First-principles data

Formula  Case  Theory  Remark  Base-10 logarithm of the unimolecular rate constant from the adsorbed state in s⁻¹ at 250 °C
OH/H-terminated Si(100)-(2×1) (one of each per dimer, all OH on the same side of the dimer row)  reaction O-H* + HfCp(NMe2)3 → O-Hf(NMe2)3* + CpH (HfCp(NMe2)3 = (cyclopentadienyl)tris(dimethylamido)hafnium), 1.18 nm² cell, gas at 10 Pa  transition-state theory on ωB97M-V//r2SCAN+rVV10  r2SCAN+rVV10 missed its lab check on sticking probabilities; a higher saddle may lie on the way; a lower path may exist; with estimated vibrations  2.6
bare W(110)  reaction Ta(NtBu)(NMe2)3 → Ta(NtBu)(NMe2)2* + NMe2* (Ta(NtBu)(NMe2)3 = (tert-butylimido)tris(dimethylamido)tantalum) at a full inhibitor layer of butanethiol (bound by BuSH → C4H9S* + ½ H2; 6.1 per nm²), less one molecule per cell,, 1.48 nm² cell, gas at 10 Pa  transition-state theory on optB88-vdW//r2SCAN+rVV10  not checked against measurements; from a constrained structure, not a true saddle; the reference layer relaxed to a lower form; with estimated vibrations  -48.6
pristine TiN(100)  reaction Y(MeCp)3 → Y(MeCp)2* + MeCp* (Y(MeCp)3 = tris(methylcyclopentadienyl)yttrium) at a full inhibitor layer of butanethiol (bound by BuSH → C4H9S* + ½ H2; 5.6 per nm²), 1.78 nm² cell, gas at 10 Pa  transition-state theory on rev-vdW-DF2//r2SCAN+rVV10  not checked against measurements; a structure isn't fully relaxed; a surface atom is drawn up, over an unknown barrier; from a constrained structure, not a true saddle; its electronic state is in doubt; the reference layer relaxed to a lower form; with estimated vibrations  -68.5
OH-terminated amorphous Al2O3 (7.2 OH nm⁻²)  reaction O-H* + GaCl3 → O-GaCl2* + HCl, 1.11 nm² cell, gas at 10 Pa  transition-state theory on r2SCAN+rVV10  this method missed its lab check on sticking probabilities; includes a surface proton's move; one patch of a glass that a learned potential made; other bonds change too; the saddle covers only part of the step; the slab has a lower form  0.3
(101)-oriented α-cristobalite SiO2 capped with 4.9 OCH3 per nm² of surface  reaction SiMe3(NMe2) → SiMe3* + NMe2* (opening one of the surface's Si-O bonds; SiMe3(NMe2) = (dimethylamino)trimethylsilane), 1.63 nm² cell, gas at 10 Pa  transition-state theory on ωB97M-V//r2SCAN+rVV10  r2SCAN+rVV10 missed its lab check on sticking probabilities; a higher saddle may lie on the way; a lower, reacted state exists; an unconfirmed saddle; from a constrained structure, not a true saddle; with estimated vibrations  -19.4
OH-terminated amorphous HfO2 (6.7 OH nm⁻²)  reaction O-[C3H9Si]* + ZnEt2 → O-ZnEt* + [C3H9Si]Et (ZnEt2 = diethylzinc) at a full inhibitor layer of (dimethylamino)trimethylsilane (bound by SiMe3(NMe2) + H* → SiC3H9* + C2H7N; 2.5 per nm²), less one molecule per cell,, 1.19 nm² cell, gas at 10 Pa  transition-state theory on HSE06-D3(BJ)//r2SCAN+rVV10  not checked against measurements; one patch of a glass that a learned potential made; with estimated vibrations  -8.3
bare Cu(111)  reaction [C3H7O]* + Ru(EtCp)2 → EtCp* + [C3H7O]Ru(EtCp) (Ru(EtCp)2 = bis(ethylcyclopentadienyl)ruthenium) at a full inhibitor layer of isopropanol (bound by iPrOH → C3H7O* + ½ H2; 3.4 per nm²), 1.48 nm² cell, gas at 10 Pa  transition-state theory on optB88-vdW//r2SCAN+rVV10  not checked against measurements; a lower path may exist; an inhibitor lifts off the surface, over an unknown barrier; from a constrained structure, not a true saddle; includes a rearrangement of the surface; the products lie above the transition state; the top may be a constrained point on the way into the layer; with estimated vibrations  -5.5
bare Ru(0001)  reaction [C4H9S]* + HfCp2Me2 → Me* + [C4H9S]Hf(C5H5)2Me (HfCp2Me2 = bis(cyclopentadienyl)dimethylhafnium) at a full inhibitor layer of butanethiol (bound by BuSH → C4H9S* + ½ H2; 5.7 per nm²), less one molecule per cell,, 1.57 nm² cell, gas at 10 Pa  transition-state theory on rev-vdW-DF2//r2SCAN+rVV10  not checked against measurements; a higher saddle may lie on the way; from a constrained structure, not a true saddle; with estimated vibrations  -18.0